First-principles data

| Compound | Case | Theory | Remark | Length of the activated jump [Å] | Largest net atomic displacement in the glass network on barrier crossing [Å] | E_m of that single hop from its higher-energy site (coarser settings) [eV] | Diffusion barrier of that individual hop from its more stable site, with coarser settings [eV] |
|---|---|---|---|---|---|---|---|
| amorphous Zr2Al2O7 network | one Ne atom, at one cell's bottleneck, in a ring of 4 Al, 1 Zr and 5 O atoms, centred 1.46 Å from the nearest atom of the undisturbed glass, closest contact Ne to O 2.18 Å | r2SCAN+rVV10 | a learned potential made the glass; bonds of the glass change | 4.5 | 0.3 | 0.92 | 1.36 |